DFT results

* isolated neutral Kr–Hf atom pair, lowest electronic state found, relative to the separated-atom limit: scalar-relativistic CCSD(T) (remark: not checked against measurements; lacks spin-orbit coupling, which matters here) two-body interaction energy at 1.8 Å separation 10.59 eV, two-body interaction energy at 2 Å separation 5.174 eV, two-body interaction energy at 2.2 Å separation 2.570 eV, two-body interaction energy at 2.4 Å separation 1.347 eV, two-body interaction energy at 2.6 Å separation 0.732 eV, two-body interaction energy at 2.8 Å separation 0.435 eV
* isolated neutral Mg–Ir atom pair, lowest electronic state found, relative to the separated-atom limit: scalar-relativistic Hartree-Fock (remark: not checked against measurements) two-body interaction energy at 0.6 Å separation 746.5 eV, two-body interaction energy at 0.7 Å separation 439.9 eV, two-body interaction energy at 0.8 Å separation 273.3 eV